- α-quartz SiO2 [P3221], C on O's site next to interstitial H, in its lowest form at each charge: DFT-r2SCAN (remark: not checked against measurements) (0/+) defect level above the top of the valence band 0.76 eV, pressure coefficient of ε(+1/0) − E<sub>V</sub> 42 meV/GPa, pressure dependence of the (+1/0) level depth below E<sub>C</sub>, d(E<sub>C</sub> − E<sub>T</sub>)/dP 51 meV/GPa